Formula  Symmetry  Theory  ΔE$_{mix}$ vs. Fm$\bar{3}$m Zr and Fm$\bar{3}$m Al [meV per atom]
Zr3Al  Pm-3m  EAM (force field)  35.99